Relaxed structures from a DFT study of the aqueous equilibrium [Co(H2O)6]²⁺ + C6H18N4 ⇌ [Co(C6H18N4)(H2O)2]²⁺ + 4 H2O; ligand, in any protonation state: triethylenetetramine

They can include metastable forms and fragments. Learned potentials proposed many of the starting structures.

A dissolved species (6 C, 1 Co, 22 H, 4 N and 2 O atoms, charge +2, quartet), relaxed in B3LYP-D4 in a continuum of water:
35
pbc="F F F"
Co 0.521 -0.126 0.632
N -1.07 -1.075 1.745
C -2 -1.787 0.844
C -1.239 -2.306 -0.37
N -0.429 -1.238 -0.992
C -1.161 -0.298 -1.869
C -1.614 0.958 -1.123
N -0.495 1.526 -0.349
C 0.476 2.29 -1.161
C 1.852 2.251 -0.514
N 2.222 0.841 -0.275
H -1.582 -0.419 2.338
H -0.623 -1.737 2.385
H -2.785 -1.085 0.535
H -2.499 -2.628 1.352
H -1.946 -2.744 -1.096
H -0.546 -3.102 -0.057
H 0.302 -1.684 -1.547
H -0.481 -0.016 -2.684
H -2.036 -0.787 -2.329
H -2.016 1.686 -1.851
H -2.422 0.726 -0.418
H -0.871 2.14 0.377
H 0.144 3.331 -1.307
H 0.537 1.824 -2.155
H 1.832 2.769 0.456
H 2.583 2.77 -1.155
H 2.457 0.387 -1.161
H 3.064 0.786 0.303
O 0.969 0.974 2.481
O 1.797 -1.807 1.237
H 1.107 0.419 3.265
H 1.701 1.61 2.487
H 2.74 -1.757 1.014
H 1.515 -2.695 0.964

A dissolved species (6 C, 1 Co, 20 H, 4 N and 1 O atoms, charge +2, quartet), relaxed in B3LYP-D4 in a continuum of water:
32
pbc="F F F"
Co 0.783 0.137 -0.361
N -0.127 0.491 -2.212
C -0.828 -0.723 -2.687
C -1.549 -1.357 -1.508
N -0.573 -1.631 -0.438
C -1.158 -1.821 0.904
C -1.345 -0.472 1.593
N -0.054 0.235 1.573
C -0.057 1.66 1.953
C 1.302 2.258 1.601
N 1.594 2.029 0.163
H 0.556 0.808 -2.906
H -0.794 1.262 -2.107
H -1.538 -0.493 -3.497
H -0.072 -1.416 -3.085
H -2.303 -0.655 -1.12
H -2.078 -2.273 -1.822
H -0.039 -2.464 -0.689
H -2.118 -2.362 0.86
H -0.457 -2.434 1.49
H -1.719 -0.614 2.62
H -2.076 0.146 1.051
H 0.6 -0.263 2.187
H -0.854 2.162 1.382
H -0.27 1.798 3.026
H 2.089 1.758 2.187
H 1.322 3.329 1.853
H 1.123 2.741 -0.404
H 2.593 2.143 -0.023
O 2.442 -1.068 -0.693
H 3.251 -0.876 -0.19
H 2.353 -2.035 -0.698

A dissolved species (6 C, 1 Co, 24 H, 4 N and 3 O atoms, charge +2, quartet), relaxed in B3LYP-D4 in a continuum of water:
38
pbc="F F F"
Co 0.696 0.388 0.538
N -2.694 1.068 1.675
C -3.003 1.302 0.242
C -2.345 0.296 -0.69
N -0.919 0.55 -0.985
C -0.5 -0.265 -2.147
C 1.01 -0.246 -2.334
N 1.677 -0.669 -1.09
C 1.638 -2.127 -0.842
C 1.6 -2.419 0.652
N 0.517 -1.629 1.27
H -1.589 1.203 1.891
H -2.973 0.123 1.961
H -2.693 2.329 -0.003
H -4.092 1.238 0.112
H -2.443 -0.723 -0.282
H -2.92 0.318 -1.633
H -0.835 1.535 -1.252
H -0.997 0.082 -3.07
H -0.843 -1.294 -1.967
H 1.281 -0.894 -3.186
H 1.352 0.772 -2.573
H 2.65 -0.361 -1.109
H 2.495 -2.635 -1.312
H 0.726 -2.532 -1.304
H 1.471 -3.502 0.814
H 2.549 -2.125 1.125
H 0.572 -1.681 2.289
H -0.394 -2.021 1.014
O -0.193 1.397 2.022
O 1.513 2.329 -0.264
O 2.682 0.509 1.662
H -3.217 1.722 2.267
H 0.087 1.077 2.891
H 1.256 3.067 0.31
H 1.274 2.613 -1.16
H 2.769 1.36 2.118
H 2.835 -0.157 2.35

A dissolved species (6 C, 1 Co, 22 H, 4 N and 2 O atoms, charge +2, quartet), relaxed in B3LYP-D4 in a continuum of water:
35
pbc="F F F"
Co 0.549 -0.147 0.631
N -1.056 -1.082 1.738
C -1.985 -1.792 0.834
C -1.223 -2.312 -0.379
N -0.407 -1.246 -0.996
C -1.135 -0.298 -1.869
C -1.577 0.96 -1.12
N -0.453 1.518 -0.346
C 0.526 2.272 -1.158
C 1.902 2.219 -0.512
N 2.258 0.806 -0.271
H -1.569 -0.424 2.327
H -0.615 -1.745 2.381
H -2.767 -1.087 0.522
H -2.488 -2.631 1.339
H -1.929 -2.747 -1.107
H -0.533 -3.11 -0.065
H 0.321 -1.693 -1.553
H -0.454 -0.02 -2.686
H -2.014 -0.779 -2.329
H -1.974 1.692 -1.845
H -2.385 0.732 -0.413
H -0.823 2.135 0.379
H 0.204 3.316 -1.304
H 0.582 1.805 -2.152
H 1.89 2.739 0.458
H 2.637 2.73 -1.155
H 2.5 0.352 -1.156
H 3.093 0.744 0.316
O 1.132 0.926 2.463
O 1.8 -1.837 1.26
H 1.045 1.893 2.447
H 0.707 0.645 3.289
H 1.5 -2.725 1.006
H 2.741 -1.807 1.027

A dissolved species (6 C, 1 Co, 20 H, 4 N and 1 O atoms, charge +2, doublet), relaxed in B3LYP-D4 in a continuum of water:
32
pbc="F F F"
Co 0.111 0.065 0.516
N 0.285 1.723 1.621
C 0.2 2.905 0.714
C 0.763 2.518 -0.649
N 0.084 1.263 -1.032
C 0.566 0.52 -2.222
C 0.017 -0.901 -2.107
N 0.411 -1.383 -0.764
C -0.196 -2.61 -0.211
C 0.279 -2.693 1.236
N 0.065 -1.372 1.9
H -0.389 1.817 2.385
H 1.206 1.698 2.069
H 0.729 3.774 1.132
H -0.863 3.17 0.612
H 1.844 2.316 -0.585
H 0.601 3.318 -1.389
H -0.911 1.468 -1.17
H 1.666 0.506 -2.194
H 0.25 1.005 -3.159
H -1.081 -0.899 -2.165
H 0.407 -1.551 -2.906
H 1.43 -1.516 -0.772
H 0.103 -3.508 -0.776
H -1.29 -2.513 -0.27
H -0.232 -3.502 1.778
H 1.359 -2.901 1.254
H 0.722 -1.265 2.677
H -0.867 -1.342 2.322
O -2.159 0.115 0.467
H -2.586 -0.755 0.427
H -2.526 0.53 1.263

A dissolved species (6 C, 1 Co, 22 H, 4 N and 2 O atoms, charge +2, doublet), relaxed in B3LYP-D4 in a continuum of water:
35
pbc="F F F"
Co 0.464 0.155 0.096
N 1.045 1.983 -0.487
C -0.067 2.937 -0.212
C -1.397 2.193 -0.271
N -1.243 1.002 0.591
C -2.342 -0.011 0.623
C -1.839 -1.352 0.082
N -0.439 -1.535 0.529
C 0.327 -2.649 -0.074
C 1.803 -2.33 0.122
N 2.06 -0.952 -0.38
H 1.229 1.947 -1.493
H 1.909 2.326 -0.062
H 0.08 3.337 0.802
H -0.057 3.784 -0.914
H -2.222 2.84 0.07
H -1.623 1.861 -1.293
H -1.107 1.338 1.548
H -3.209 0.339 0.045
H -2.661 -0.122 1.669
H -2.487 -2.177 0.423
H -1.836 -1.355 -1.015
H -0.43 -1.651 1.548
H 0.063 -3.617 0.379
H 0.083 -2.692 -1.144
H 2.44 -3.074 -0.382
H 2.049 -2.345 1.195
H 2.947 -0.605 -0.008
H 2.173 -0.971 -1.397
O -0.111 -0.187 -2.323
O 1.208 0.419 2.287
H 1.664 -0.377 2.603
H 0.583 0.183 -2.89
H 1.867 1.125 2.373
H -0.925 0.234 -2.639

A dissolved species (6 C, 1 Co, 18 H and 4 N atoms, charge +2, doublet), relaxed in B3LYP-D4 in a continuum of water:
29
pbc="F F F"
Co 0.228 0.26 0.479
N 2.119 0.346 1.07
C 2.928 -0.595 0.239
C 2.274 -0.718 -1.133
N 0.844 -0.995 -0.878
C -0.114 -0.972 -2.012
C -1.507 -0.886 -1.395
N -1.48 0.265 -0.458
C -2.551 0.403 0.553
C -2.11 1.532 1.477
N -0.703 1.274 1.906
H 2.435 1.309 0.91
H 2.282 0.169 2.065
H 2.919 -1.573 0.742
H 3.972 -0.261 0.157
H 2.343 0.229 -1.69
H 2.746 -1.513 -1.732
H 0.776 -1.919 -0.432
H -0.004 -1.86 -2.652
H 0.095 -0.076 -2.616
H -1.727 -1.794 -0.812
H -2.288 -0.764 -2.161
H -1.467 1.125 -1.022
H -3.526 0.621 0.09
H -2.627 -0.55 1.1
H -2.782 1.628 2.342
H -2.12 2.485 0.927
H -0.255 2.149 2.194
H -0.699 0.68 2.743

A dissolved species (6 C, 1 Co, 20 H, 4 N and 1 O atoms, charge +2, doublet), relaxed in B3LYP-D4 in a continuum of water:
32
pbc="F F F"
Co -0.179 -0.287 -0.382
N 1.07 -1.178 -1.646
C 2.233 -1.669 -0.858
C 2.557 -0.618 0.192
N 1.299 -0.323 0.92
C 1.216 0.996 1.592
C -0.225 1.186 2.05
N -1.148 0.809 0.942
C -1.754 1.905 0.151
C -2.494 1.243 -1.003
N -1.557 0.313 -1.696
H 0.649 -1.947 -2.175
H 1.39 -0.503 -2.348
H 3.103 -1.873 -1.5
H 1.938 -2.611 -0.373
H 3.351 -0.956 0.875
H 2.892 0.311 -0.293
H 1.138 -1.061 1.613
H 1.917 1.07 2.44
H 1.493 1.761 0.851
H -0.404 2.219 2.383
H -0.437 0.516 2.896
H -1.91 0.252 1.335
H -2.434 2.519 0.764
H -0.944 2.552 -0.221
H -3.33 0.645 -0.609
H -2.906 1.991 -1.695
H -2.076 -0.438 -2.156
H -1.07 0.81 -2.448
O -1.159 -2.179 0.283
H -0.52 -2.867 0.527
H -1.701 -2.586 -0.411

A dissolved species with 12 outer waters (6 C, 1 Co, 46 H, 4 N and 14 O atoms, charge +2, quartet), relaxed in B3LYP-D4 in a continuum of water:
71
pbc="F F F"
Co -0.193 -0.365 -0.887
N -1.84 -1.455 0.021
C -2.73 -2.035 -1.003
C -1.936 -2.334 -2.271
N -1.131 -1.169 -2.688
C -1.862 -0.091 -3.386
C -2.35 0.999 -2.429
N -1.258 1.432 -1.542
C -0.296 2.362 -2.17
C 1.08 2.209 -1.538
N 1.477 0.792 -1.601
H -2.365 -0.833 0.643
H -1.443 -2.193 0.605
H -3.532 -1.315 -1.216
H -3.215 -2.959 -0.651
H -2.619 -2.657 -3.076
H -1.234 -3.158 -2.075
H -0.395 -1.507 -3.306
H -1.171 0.348 -4.118
H -2.721 -0.495 -3.95
H -2.755 1.84 -3.02
H -3.166 0.628 -1.796
H -1.655 1.876 -0.713
H -0.643 3.406 -2.098
H -0.225 2.116 -3.24
H 1.048 2.512 -0.482
H 1.799 2.87 -2.051
H 1.715 0.522 -2.563
H 2.313 0.632 -1.038
O 0.27 0.422 1.07
O 1.143 -2.073 -0.566
H -0.216 1.253 1.297
H 0.099 -0.209 1.815
H 0.82 -2.662 0.164
H 2.054 -1.791 -0.288
O 2.872 0.848 1.705
H 3.209 1.694 1.326
H 1.936 0.772 1.392
O 3.854 3.169 0.561
H 3.94 3.026 -0.395
H 3.22 3.899 0.637
O 3.626 -1.262 0.153
H 4.121 -1.914 0.671
H 3.46 -0.504 0.77
O 0.006 -1.259 3.196
H -0.864 -0.977 3.565
H 0.687 -0.77 3.709
O 1.848 0.549 4.238
H 2.499 0.464 4.951
H 2.361 0.729 3.412
O -0.575 1.976 4.439
H -1.222 1.237 4.443
H 0.302 1.534 4.415
O 1.955 -0.468 -4.351
H 1.882 -1.37 -3.958
H 2.844 -0.434 -4.733
O 0.173 -3.44 1.568
H 0.169 -2.73 2.255
H 0.694 -4.166 1.94
O 1.552 -2.929 -3.144
H 1.426 -2.724 -2.186
H 2.295 -3.55 -3.18
O -3.222 0.825 1.594
H -4.103 1.226 1.54
H -2.587 1.579 1.594
O -1.131 2.589 1.867
H -0.948 3.499 1.593
H -0.905 2.521 2.834
O -2.368 -0.158 4
H -3.061 -0.542 4.558
H -2.81 0.143 3.167

A dissolved species with 12 outer waters (6 C, 1 Co, 44 H, 4 N and 13 O atoms, charge +2, doublet), relaxed in B3LYP-D4 in a continuum of water:
68
pbc="F F F"
Co 0.276 0.938 0.593
N 1.844 -0.08 -0.058
C 2.845 -0.138 1.036
C 2.809 1.19 1.777
N 1.397 1.46 2.129
C 1.049 2.881 2.367
C -0.47 2.988 2.419
N -1.059 2.223 1.284
C -1.499 2.989 0.096
C -1.866 1.961 -0.966
N -0.722 1.027 -1.13
H 1.599 -1.022 -0.378
H 2.232 0.403 -0.877
H 3.855 -0.354 0.653
H 2.56 -0.952 1.716
H 3.454 1.172 2.67
H 3.159 2 1.118
H 1.152 0.902 2.962
H 1.504 3.265 3.295
H 1.449 3.468 1.526
H -0.796 4.039 2.402
H -0.843 2.533 3.347
H -1.866 1.702 1.635
H -2.351 3.647 0.331
H -0.66 3.617 -0.243
H -2.735 1.377 -0.629
H -2.13 2.448 -1.917
H -1.045 0.134 -1.506
H -0.08 1.401 -1.832
O -0.812 -0.812 1.421
H -0.224 -1.483 1.843
H -1.274 -1.29 0.688
O 0.807 -2.622 2.697
H 0.305 -3.362 3.069
H 1.375 -3.018 1.983
O 1.275 -1.064 -3.485
H 1.805 -0.269 -3.216
H 1.79 -1.496 -4.184
O 0.711 -0.36 4.437
H 0.874 -1.156 3.89
H -0.253 -0.203 4.331
O 0.341 2.587 -3.873
H -0.214 3.203 -3.371
H -0.243 1.82 -4.084
O 0.656 -2.791 -1.407
H -0.272 -2.572 -1.153
H 0.886 -2.187 -2.149
O -2.007 0.03 3.725
H -2.613 -0.643 4.069
H -1.721 -0.305 2.84
O -1.926 -2.176 -0.642
H -2.462 -2.975 -0.429
H -2.384 -1.715 -1.387
O 2.267 -3.57 0.62
H 2.343 -4.534 0.574
H 1.704 -3.312 -0.155
O 2.466 1.273 -2.722
H 3.298 1.51 -3.159
H 1.778 1.861 -3.119
O -3.053 -0.827 -2.758
H -2.349 -0.45 -3.339
H -3.552 -0.059 -2.441
O -1.008 0.186 -4.331
H -0.201 -0.339 -4.094
H -1.166 0.007 -5.271
O -3.394 -4.439 -0.038
H -3.774 -4.423 0.855
H -2.846 -5.24 -0.053
